DFT results

We ran RPBE on r2SCAN geometries on Li migration by the vacancy mechanism in Al (space group Fm-3m) (on Al's site, paired with a vacancy of Al) (remark: not checked against measurements) and found that its migration barrier (in all three dimensions) is 0.65 eV, its top of the highest hop in which the guest moves (above the lowest guest-vacancy pair) is 0.52 eV and its solute-vacancy binding energy (positive if they attract) is -0.04 eV. When Rh hopping between interstitial positions in tungsten semicarbide (space group P3̄1m, no. 162) is calculated with RPBE on r2SCAN geometries (remark: not checked against measurements), the migration barrier (within the (001) plane) is 1.43 eV, the migration barrier (in all three dimensions) is 2.36 eV and the solution energy at the highest saddle (against bulk Rh) is 5.46 eV. When vacancy-assisted Cd migration in zirconium monocarbide (space group Fm3̄m, no. 225) (on Zr's site, paired with a vacancy of Zr) is calculated with RPBE on r2SCAN geometries (remark: not checked against measurements; an upper bound; a lower path may be missing; activation energies built on it missed their lab check), the migration barrier (in all three dimensions) is 5.01 eV and the top of the highest hop in which the guest moves (above the lowest guest-vacancy pair) is 3.55 eV. We ran PBEsol on diffusion of the N vacancy along the Σ7 (21-30) twin boundary in WC-type TaN (remark: not checked against measurements) and found that its migration barrier (along [0001]) is 3.33 eV, its migration barrier (along [4-510]) is 4.18 eV, its migration barrier in the easiest direction minus the bulk's is -0.57 eV and its migration barrier in the easiest direction minus the bulk's, plus the segregation energy is -3.38 eV.